Calculated properties

Crystal & Case & Functional & Remark & Segregation energy from a substitutional site in bulk Mo (negative if bound) [eV] \\
\hline
Mn at the bcc Mo Σ11 (332)[1-10] symmetric tilt boundary & preferred interstitial site, areal solute density 1/0.93 nm⁻² & r²SCAN & this method missed its lab check & 0.72 \\